First-principles data

BaCa2Sb2 (P-3m1) by PET-OMat-S (machine-learned potential) → lowest optical phonon at the zone centre (negative if imaginary) 67.95 cm⁻¹